PBEsol+DMFT run on AgCo4Pd [F-43m, #216] finished: calculated band gap = 0.00 eV
BEEF-vdW run on Al2CrTi3C2 [P3m1, #156] finished: volume = 13.2 Å³/atom